α-cristobalite SiO2(101) with 4.9 single silanols per nm², then modified (added HCl: 0.6 per nm²), recoil ejection of Cl from the surface, Cl recoil perpendicular to and away from the surface, site 1.59 Å below the outermost atom, 1 Cl–Si surface bond, cell area 1.63 nm², 0 K by r2SCAN molecular dynamics (remark: not checked against measurements) -> recoil energy threshold 6.60 eV, threshold recoil energy as a multiple of the removal energy without relaxation 1.31
cleavage of hydrogen from surface-bound CH3CH2CH2, with CH3CHCH2 and H both staying adsorbed, on tetragonal WSi2(112) terminated by silicon by RPBE//rev-vdW-DF2 (remark: the barrier may be too low, as DFT didn't follow the whole path) -> transition-state energy relative to the adsorbed reactant 1.90 eV
the reaction SiClI2* → SiClI* + I* on Ni-terminated δ-Ni2Si(100) (axes b < a < c) by harmonic transition-state theory on rev-vdW-DF2 (remark: this method missed its lab check on barriers; a bond is so stretched that an adsorbate may be little more than its pieces; the path may not begin at the reactant's pose; no saddle was found on the path) -> log10(kf/s⁻¹) at 200 °C 12.3, log10(kf/s⁻¹) at 300 °C 12.5, log10(kf/s⁻¹) at 400 °C 12.7
a-InZnO (In:Zn = 2:1), In atom (with a share of the trapped electrons; neighbours O at 2.13, 2.17, 2.29 and 2.42 Å; nearest metal Zn at 2.65 Å; 2.53 Å from the defect) at interstitial H (charge -1; as a hydroxyl; nearest metals In at 2.5 Å, Zn at 2.6 Å, In at 2.7 Å, In at 2.9 Å and In at 2.9 Å) by HSE06 on r2SCAN geometries (remark: such values missed their lab check, which had only other elements; a learned potential made the glass; it may ionize in a larger cell; metals trap two of the electrons, and in HSE06 such forms are almost never as stable as charge +1; includes a lasting rearrangement of the glass) -> C_Q(¹¹⁵In) 322 MHz, quadrupolar asymmetry parameter ηQ 0.85
InGaZnO4 (P2/m), Ga on Zn's site next to Zn on Ga's site, with its cations ordered, in its lowest form at each charge by HSEsol (remark: not checked against measurements) -> minimum principal component of the elastic dipole tensor for q = 0 (positive = expansive) -1.3 eV, intermediate eigenvalue of the elastic dipole tensor in charge state 0 (positive for lattice expansion) 0.8 eV, maximum eigenvalue of the elastic dipole tensor Pij for q = 0 (positive = expansive) 1.6 eV
IrCl(CO)3 + CH3OH → Ir(CH3O)(CO)3 + HCl (gas-phase protonolysis) by CCSD(T)//ωB97X-D3(BJ) (remark: the same calculation in ωB97M-V missed its lab check on transition metals' reaction enthalpies) -> ΔHr(T = 298 K) 86.9 kJ mol⁻¹
a-MoO3 surface (4.1 OH nm⁻²) representing the native oxide of molybdenum, reaction O-H* + Mo(cht)(CO)3 → O-Mo(CO)3(cht·H)* (Mo(cht)(CO)3 = tricarbonyl(cycloheptatriene)molybdenum), 1.46 nm² supercell by rev-vdW-DF2//r2SCAN+rVV10 (remark: r2SCAN+rVV10 missed its lab check on barriers; its electronic state is in doubt; one patch of a glass that a learned potential made) -> apparent activation energy relative to the separated reactants 1.06 eV
ionizing electron–GeF3(NH2) collision producing GeF3 + NH2⁺ + 2e in the gas phase by CCSD(T)//ωB97X-D3(BJ) (remark: not checked against measurements) -> thermochemical reaction threshold ΔE(0 K) 15.12 eV